Calculated properties

* Ni4SmGe (Cmmm), (010)-oriented surface: PET-MAD, on a structure that it relaxed and DFT didn't C adsorption energy from a machine-learned potential (structure relaxed with the same potential) 0.81 eV, O adsorption energy from a machine-learned potential (structure relaxed with the same potential) -1.37 eV, adsorption energy of C relative to that of O from a machine-learned potential (structures relaxed with the same potential) 2.18 eV
* PbPd3 (Pm-3m), (111)-oriented surface: learned potential, on a structure that it relaxed and DFT didn't C adsorption energy from a machine-learned potential (structure relaxed with the same potential) 3.44 eV, adsorption energy E_ads of CH3 (structure optimized and energy computed with a machine-learning interatomic potential) 0.81 eV, difference in adsorption energies (C minus CH3) from geometry optimisation with a machine-learned force field 2.63 eV
* Ti4MoC3N2 (R-3m), (10-14) surface: PET-MAD, on a structure that it relaxed and DFT didn't C adsorption energy from a machine-learned potential (structure relaxed with the same potential) 1.73 eV
* ε-Cu3Sb (Pmmn), (001) surface: learned potential, on a structure that it relaxed and DFT didn't C adsorption energy from a machine-learned potential (structure relaxed with the same potential) 3.98 eV, adsorption energy E_ads of CO (structure optimized and energy computed with a machine-learning interatomic potential) -0.42 eV, difference in adsorption energies (C minus CO) from geometry optimisation with a machine-learned force field 4.40 eV
* CaBe2Ge2-type Ni2PrAs2, (112)-oriented surface: learned potential, on a structure that it relaxed and DFT didn't C adsorption energy from a machine-learned potential (structure relaxed with the same potential) 2.70 eV, adsorption energy E_ads of CH3 (structure optimized and energy computed with a machine-learning interatomic potential) 0.57 eV, difference in adsorption energies (C minus CH3) from geometry optimisation with a machine-learned force field 2.12 eV
* LaIrAgGe2 (P4/nmm), (101) surface: learned potential, on a structure that it relaxed and DFT didn't C adsorption energy from a machine-learned potential (structure relaxed with the same potential) 2.50 eV, adsorption energy E_ads of CH3 (structure optimized and energy computed with a machine-learning interatomic potential) 0.47 eV, difference in adsorption energies (C minus CH3) from geometry optimisation with a machine-learned force field 2.03 eV
* ErNiGe2 (Cmcm), (131) surface: PET-MAD, on a structure that it relaxed and DFT didn't C adsorption energy from a machine-learned potential (structure relaxed with the same potential) 3.10 eV, adsorption energy E_ads of CH3 (structure optimized and energy computed with a machine-learning interatomic potential) 0.14 eV, difference in adsorption energies (C minus CH3) from geometry optimisation with a machine-learned force field 2.96 eV
* Ir3Y2Si (P6_3/mmc), (10-12)-oriented surface: PET-MAD, on a structure that it relaxed and DFT didn't C adsorption energy from a machine-learned potential (structure relaxed with the same potential) 1.46 eV
* NiLaGe2 (Cmcm), (131)-oriented surface: learned potential, on a structure that it relaxed and DFT didn't C adsorption energy from a machine-learned potential (structure relaxed with the same potential) 2.91 eV
* Pd2IrTa (R-3m), (0001)-oriented surface: PET-MAD, on a structure that it relaxed and DFT didn't C adsorption energy from a machine-learned potential (structure relaxed with the same potential) 3.12 eV, O adsorption energy from a machine-learned potential (structure relaxed with the same potential) -0.87 eV, adsorption energy of C relative to that of O from a machine-learned potential (structures relaxed with the same potential) 3.99 eV
* Ni3Sb3Te (P3m1), (0001)-oriented surface: learned potential, on a structure that it relaxed and DFT didn't C adsorption energy from a machine-learned potential (structure relaxed with the same potential) 3.98 eV, adsorption energy E_ads of CH3 (structure optimized and energy computed with a machine-learning interatomic potential) 0.61 eV, difference in adsorption energies (C minus CH3) from geometry optimisation with a machine-learned force field 3.37 eV
* SnRhTe2 (R-3m), (0001)-oriented surface: learned potential, on a structure that it relaxed and DFT didn't C adsorption energy from a machine-learned potential (structure relaxed with the same potential) 3.68 eV, adsorption energy E_ads of CH3 (structure optimized and energy computed with a machine-learning interatomic potential) 0.85 eV, difference in adsorption energies (C minus CH3) from geometry optimisation with a machine-learned force field 2.83 eV
* ReNi2P3 (P-6m2), (10-13) surface: learned potential, on a structure that it relaxed and DFT didn't C adsorption energy from a machine-learned potential (structure relaxed with the same potential) 2.17 eV, O adsorption energy from a machine-learned potential (structure relaxed with the same potential) -0.09 eV, adsorption energy of C relative to that of O from a machine-learned potential (structures relaxed with the same potential) 2.26 eV
* WNiP (Pnma), (210) surface: learned potential, on a structure that it relaxed and DFT didn't C adsorption energy from a machine-learned potential (structure relaxed with the same potential) 2.52 eV, O adsorption energy from a machine-learned potential (structure relaxed with the same potential) -0.56 eV, adsorption energy of C relative to that of O from a machine-learned potential (structures relaxed with the same potential) 3.08 eV
* PdAsS (P213), (100) surface: learned potential, on a structure that it relaxed and DFT didn't C adsorption energy from a machine-learned potential (structure relaxed with the same potential) 4.34 eV, adsorption energy E_ads of CH3 (structure optimized and energy computed with a machine-learning interatomic potential) 0.16 eV, difference in adsorption energies (C minus CH3) from geometry optimisation with a machine-learned force field 4.18 eV
* PbNiEr (F-43m), (100)-oriented surface: PET-MAD, on a structure that it relaxed and DFT didn't C adsorption energy from a machine-learned potential (structure relaxed with the same potential) 2.97 eV, adsorption energy E_ads of CH3 (structure optimized and energy computed with a machine-learning interatomic potential) -0.06 eV, difference in adsorption energies (C minus CH3) from geometry optimisation with a machine-learned force field 3.03 eV
* InPd6Po2 (I4mm), (001)-oriented surface: PET-MAD, on a structure that it relaxed and DFT didn't C adsorption energy from a machine-learned potential (structure relaxed with the same potential) 3.95 eV, adsorption energy E_ads of CO (structure optimized and energy computed with a machine-learning interatomic potential) -0.94 eV, difference in adsorption energies (C minus CO) from geometry optimisation with a machine-learned force field 4.89 eV
* LaIrInSn2 (P4/nmm), (112) surface: learned potential, on a structure that it relaxed and DFT didn't C adsorption energy from a machine-learned potential (structure relaxed with the same potential) 3.27 eV, adsorption energy E_ads of CH3 (structure optimized and energy computed with a machine-learning interatomic potential) 0.47 eV, difference in adsorption energies (C minus CH3) from geometry optimisation with a machine-learned force field 2.79 eV
* γ-iron disilicide, (111)-oriented surface: PET-MAD, on a structure that it relaxed and DFT didn't C adsorption energy from a machine-learned potential (structure relaxed with the same potential) 3.41 eV, O adsorption energy from a machine-learned potential (structure relaxed with the same potential) -0.11 eV, adsorption energy of C relative to that of O from a machine-learned potential (structures relaxed with the same potential) 3.51 eV
* ZrNiSb (Pnma), (101) surface: PET-MAD, on a structure that it relaxed and DFT didn't C adsorption energy from a machine-learned potential (structure relaxed with the same potential) 1.28 eV, adsorption energy E_ads of CO (structure optimized and energy computed with a machine-learning interatomic potential) -2.08 eV, difference in adsorption energies (C minus CO) from geometry optimisation with a machine-learned force field 3.37 eV
* nickel disilicide (Fm-3m), (110)-oriented surface: learned potential, on a structure that it relaxed and DFT didn't C adsorption energy from a machine-learned potential (structure relaxed with the same potential) 3.25 eV, O adsorption energy from a machine-learned potential (structure relaxed with the same potential) -1.21 eV, adsorption energy of C relative to that of O from a machine-learned potential (structures relaxed with the same potential) 4.46 eV
* NdNi2As2 (P4/nmm), (112) surface: PET-MAD, on a structure that it relaxed and DFT didn't C adsorption energy from a machine-learned potential (structure relaxed with the same potential) 2.22 eV, O adsorption energy from a machine-learned potential (structure relaxed with the same potential) -0.64 eV, adsorption energy of C relative to that of O from a machine-learned potential (structures relaxed with the same potential) 2.86 eV
* Co2TbSi2 (I4/mmm), (001)-oriented surface: PET-MAD, on a structure that it relaxed and DFT didn't C adsorption energy from a machine-learned potential (structure relaxed with the same potential) 1.74 eV, adsorption energy E_ads of CH3 (structure optimized and energy computed with a machine-learning interatomic potential) -0.34 eV, difference in adsorption energies (C minus CH3) from geometry optimisation with a machine-learned force field 2.07 eV
* Pt6B2Bi (R-3m), (01-12)-oriented surface: learned potential, on a structure that it relaxed and DFT didn't C adsorption energy from a machine-learned potential (structure relaxed with the same potential) 2.80 eV, adsorption energy E_ads of CH3 (structure optimized and energy computed with a machine-learning interatomic potential) 0.49 eV, difference in adsorption energies (C minus CH3) from geometry optimisation with a machine-learned force field 2.31 eV
* Pt2In2Sn (P63/mmc), (0001) surface: learned potential, on a structure that it relaxed and DFT didn't C adsorption energy from a machine-learned potential (structure relaxed with the same potential) 4.54 eV, adsorption energy E_ads of CH3 (structure optimized and energy computed with a machine-learning interatomic potential) 0.98 eV, difference in adsorption energies (C minus CH3) from geometry optimisation with a machine-learned force field 3.56 eV
* monoclinic CoSb2 (P21/c), (100) surface: PET-MAD, on a structure that it relaxed and DFT didn't C adsorption energy from a machine-learned potential (structure relaxed with the same potential) 3.69 eV, adsorption energy E_ads of CO (structure optimized and energy computed with a machine-learning interatomic potential) -1.80 eV, difference in adsorption energies (C minus CO) from geometry optimisation with a machine-learned force field 5.49 eV
* InAuPdMg (P4/nmm), (100)-oriented surface: learned potential, on a structure that it relaxed and DFT didn't C adsorption energy from a machine-learned potential (structure relaxed with the same potential) 3.89 eV, adsorption energy E_ads of CH3 (structure optimized and energy computed with a machine-learning interatomic potential) 1.12 eV, difference in adsorption energies (C minus CH3) from geometry optimisation with a machine-learned force field 2.77 eV
* In2NiHo (Cmcm), (010)-oriented surface: learned potential, on a structure that it relaxed and DFT didn't C adsorption energy from a machine-learned potential (structure relaxed with the same potential) 2.44 eV, adsorption energy E_ads of CH3 (structure optimized and energy computed with a machine-learning interatomic potential) 0.53 eV, difference in adsorption energies (C minus CH3) from geometry optimisation with a machine-learned force field 1.91 eV
* orthorhombic copper germanide, (001)-oriented surface: learned potential, on a structure that it relaxed and DFT didn't C adsorption energy from a machine-learned potential (structure relaxed with the same potential) 3.53 eV, adsorption energy E_ads of CO (structure optimized and energy computed with a machine-learning interatomic potential) -0.54 eV, difference in adsorption energies (C minus CO) from geometry optimisation with a machine-learned force field 4.07 eV
* SnCuZr (Pnma), (101)-oriented surface: PET-MAD, on a structure that it relaxed and DFT didn't C adsorption energy from a machine-learned potential (structure relaxed with the same potential) 1.19 eV
* Ga3Pd2La (P6/mmm), (10-10)-oriented surface: learned potential, on a structure that it relaxed and DFT didn't C adsorption energy from a machine-learned potential (structure relaxed with the same potential) 2.69 eV, adsorption energy E_ads of CH3 (structure optimized and energy computed with a machine-learning interatomic potential) 0.43 eV, difference in adsorption energies (C minus CH3) from geometry optimisation with a machine-learned force field 2.26 eV
* Pd5SbP (P4/mmm), (112)-oriented surface: learned potential, on a structure that it relaxed and DFT didn't C adsorption energy from a machine-learned potential (structure relaxed with the same potential) 3.34 eV, adsorption energy E_ads of CH3 (structure optimized and energy computed with a machine-learning interatomic potential) 0.79 eV, difference in adsorption energies (C minus CH3) from geometry optimisation with a machine-learned force field 2.55 eV